Computed values

With DFT-LDA, we obtain for Sn₅GeSi₃C (Cm) (at 1.5 GPa) a density of states N(E) averaged over approximately EF ± 0.2 eV of 0.064 states/eV per atom.

Calculations on AuYSi (P6₃mc) with DFT (PBEsol) yield a density of states N(E) averaged over approximately EF ± 0.2 eV of 0.441 states/eV per atom.

With DFT-LDA, we obtain for LaZr3 (Pmm2) a density of states N(E) averaged over approximately EF ± 0.2 eV of 1.323 states/eV per atom and a mean magnitude of the group velocity on the Fermi surface of 2.730 10⁵ m/s.

With DFT (PBEsol), we obtain for Ta₂HfN (P4/nmm) a density of states N(E) averaged over approximately EF ± 0.2 eV of 0.641 states/eV per atom.

Calculations on Ta2Ru2CN (Pm) with DFT (PBEsol) yield a density of states N(E) averaged over approximately EF ± 0.2 eV of 0.578 states/eV per atom, an isotropic shear modulus μ (Hill approximation) of 79.58 GPa, an isotropic Young's modulus in the Voigt–Reuss–Hill (VRH) scheme of 214.0 GPa, an orientationally averaged unscreened plasma frequency of 2.894 eV, a bulk resistivity × MFP, directional mean of 15.59 10⁻¹⁶ Ω m² and a polycrystalline Poisson's ratio ν (Hill average) of 0.344.

Calculations on MoTiNb₂ (Fm-3m) with optB88-vdW yield a density of states N(E) averaged over approximately EF ± 0.2 eV of 1.484 states/eV per atom and a mean magnitude of the group velocity on the Fermi surface of 4.388 10⁵ m/s.

Calculations on AgAuPd (I4mm) with optB88-vdW yield a density of states N(E) averaged over approximately EF ± 0.2 eV of 0.404 states/eV per atom, a mean magnitude of the group velocity on the Fermi surface of 7.790 10⁵ m/s, an orientationally averaged unscreened plasma frequency of 6.788 eV, an ωp (basal plane) of 6.972 eV, a c-axis Drude plasma frequency of 6.404 eV and a bulk resistivity × MFP, directional mean of 9.770 10⁻¹⁶ Ω m².

Calculations on W2Ta (Cmmm) with vdW-DF-cx yield a density of states N(E) averaged over approximately EF ± 0.2 eV of 0.428 states/eV per atom.

With LDA+SOC, we obtain for AlPt₂Pd₂ (C2/m) a density of states N(E) averaged over approximately EF ± 0.2 eV of 0.746 states/eV per atom.

Calculations on VSnS2Se2 (P-3m1) (on the lattice of NbSnS2Se2) with rVV10+SOC yield a density of states N(E) averaged over approximately EF ± 0.2 eV of 0.349 states/eV per atom, a maximum spin magnetic moment on a single atom of 1.239 μ_B and a maximum absolute local orbital moment of 0.019 μ_B.

With r2SCAN meta-GGA, we obtain for Pd₄Nb (I4/m) a density of states N(E) averaged over approximately EF ± 0.2 eV of 0.708 states/eV per atom.

With r2SCAN meta-GGA, we obtain for Mn₃LiS₄F₂ (P-3m1) (uniaxial strain ε = -2% along [11-20]) a density of states N(E) averaged over approximately EF ± 0.2 eV of 0.249 states/eV per atom, a spin polarization P close to the Fermi level of 92.23 % and a maximum spin magnetic moment on a single atom of 4.145 μ_B.

Calculations on Pd2AuZn3 (P4/mmm) with HSE06 hybrid DFT yield a density of states N(E) averaged over approximately EF ± 0.2 eV of 0.211 states/eV per atom, an isotropic shear modulus μ (Hill approximation) of 50.08 GPa, an isotropic Young's modulus in the Voigt–Reuss–Hill (VRH) scheme of 133.8 GPa, a c11 of 191.3 GPa, a c12 of 94.04 GPa and a c13 of 122.6 GPa.

Calculations on Ru₂SrGeAs (I4mm) with HISS yield a density of states N(E) averaged over approximately EF ± 0.2 eV of 0.334 states/eV per atom, an isotropic shear modulus μ (Hill approximation) of 72.79 GPa, an isotropic Young's modulus in the Voigt–Reuss–Hill (VRH) scheme of 172.3 GPa, a c11 of 251.2 GPa, a c12 of 57.57 GPa and a c13 of 41.39 GPa.

Calculations on Ba3Ca (Pm-3m) (on the lattice of Ba3Sr) with BEEF-vdW yield a density of states N(E) averaged over approximately EF ± 0.2 eV of 1.885 states/eV per atom and a mean magnitude of the group velocity on the Fermi surface of 1.767 10⁵ m/s.

With SCAN+rVV10, we obtain for Al₃Cu₃Rh₂ (P-62m) a density of states N(E) averaged over approximately EF ± 0.2 eV of 0.277 states/eV per atom.

Calculations on Ga₃ZrHf₂ (Cmmm) (+2.25% (001) biaxial strain, out-of-plane dimension fixed) with rMS-RPBEl yield a density of states N(E) averaged over approximately EF ± 0.2 eV of 0.709 states/eV per atom, an E(ε) − E(0) of 14.47 meV atom⁻¹ and an average in-plane normal stress (+ tensile, − compressive) of 5.498 GPa.

With DFT (PBEsol), we obtain for Sc₄PAs₃ (Cmmm) a density of states N(E) averaged over approximately EF ± 0.2 eV of 0.139 states/eV per atom.

Calculations on CoMo₂B₂ (Immm) ((001)-plane biaxial strain: +0.5%) with HISS yield a density of states N(E) averaged over approximately EF ± 0.2 eV of 0.381 states/eV per atom, an E(ε) − E(0) of 1.093 meV atom⁻¹ and an average in-plane normal stress (+ tensile, − compressive) of 3.598 GPa.

With DFT-LDA, we obtain for VHf₃C₄ (I4/mmm) (in the Hf₃TaC₄ lattice) a density of states N(E) averaged over approximately EF ± 0.2 eV of 0.383 states/eV per atom.

Calculations on NbW₂ (Cmmm) with DFT (PBEsol) yield a density of states N(E) averaged over approximately EF ± 0.2 eV of 0.441 states/eV per atom.

With DFT (PBEsol), we obtain for Sn2PbSi (R3m) a density of states N(E) averaged over approximately EF ± 0.2 eV of 0.166 states/eV per atom, an isotropic shear modulus μ (Hill approximation) of 18.80 GPa, an isotropic Young's modulus in the Voigt–Reuss–Hill (VRH) scheme of 49.48 GPa, a c11 of 71.61 GPa, a c12 of 29.65 GPa and a c13 of 30.98 GPa.

With OFR2, we obtain for NiTaTi₂ (P4/mmm) (in the Ti₂MoNi lattice) a density of states N(E) averaged over approximately EF ± 0.2 eV of 1.120 states/eV per atom and a mean magnitude of the group velocity on the Fermi surface of 3.420 10⁵ m/s.

Calculations on FeNbTi (Imma) with HSE06 hybrid DFT yield a density of states N(E) averaged over approximately EF ± 0.2 eV of 0.616 states/eV per atom, an isotropic shear modulus μ (Hill approximation) of 75.47 GPa, an isotropic Young's modulus in the Voigt–Reuss–Hill (VRH) scheme of 199.3 GPa, a polycrystalline Poisson's ratio ν (Hill average) of 0.321, a polycrystalline longitudinal sound velocity of 6.299 km s⁻¹ and an aggregate shear-wave velocity VS of 3.237 km s⁻¹.